Calculated properties

orthorhombic CaLaAgSSe2 (Cmcm) by GAM → calculated lowest direct band-gap energy E_dir 1.478 eV
rhombohedral HfSnSi4CGe5 (R3) by LDA → average DOS within approximately ±0.4 eV of the Fermi level 0.447 states/eV per atom
rhombohedral NiGeO3 (R32), ordering with R32 symmetry, 88% of pairs unlike by PBEsol (remark: not the ground state) → longitudinal sound velocity v_l (polycrystalline) 7.530 km s⁻¹, polycrystalline shear wave velocity 4.051 km s⁻¹, Debye characteristic temperature from elastic data 637.2 K
CO2 (Pa-3), at 6 GPa by rVV10 (remark: doubtful) → orientationally averaged effective hole mass (harmonic average) 2.982 m0
orthorhombic ordered Ta1.5Nb1.5W (Imm2), fixed Ta3W2Mo3 cell by r2SCAN → average nearest-neighbor distance 2.750 Å, mean radius of the first coordination shell around the niobium site 2.861 Å
beta-trilithium nitride by r2SCAN → conduction-band effective mass 0.35 m0
CeSn (P63/mmc) by PBEsol (remark: doubtful) → average DOS within approximately ±0.2 eV of the Fermi level 3.763 states/eV per atom
rhombohedral Ga4Al2N3AsP2 (R3), (0001) plane strained biaxially by +2.4%, remaining dimensions unchanged by r2SCAN → average nearest-neighbor distance 2.098 Å, shortest Al–neighbor distance in the first coordination shell 2.071 Å, first-shell Al bond distance (max.) 2.091 Å